Task: estimate the DFT (r2SCAN) result for BiPd3Se in Imma.
Answer: electrons per atom (filled shells, Se 4p) 4.4 and band centre from the Fermi level (filled shells, Se 4p) -4.63 eV

Task: estimate the DFT (r2SCAN) result for ZnCu2Zr in P63/mmc.
Answer: mean Bader basin volume (Zr) 14.5 Å³, mean Bader basin volume (Cu) 15.3 Å³ and mean Bader basin volume (Zn) 15.1 Å³